DFT results

Formula  Symmetry  Theory  Result
CeCs2I4Br2  C2/m  r²SCAN+rVV10  ⟨V_Bader⟩(Cs) 40.5 Å^3; ⟨V_Bader⟩(Ce) 19.5 Å^3; ⟨V_Bader⟩(I) 51.0 Å^3; ⟨V_Bader⟩(Br) 40.9 Å^3
AuMg4Ge  P4/mmm  r2SCAN  ⟨V_Bader⟩(Mg) 7.6 Å^3; ⟨V_Bader⟩(Au) 51.1 Å^3; ⟨V_Bader⟩(Ge) 48.7 Å^3